Computed values

We ran DFT (r2SCAN) on In2Ga3N5 (R3m) (remark: without LO-TO splitting) and found that its highest zone-center phonon is 717 cm⁻¹.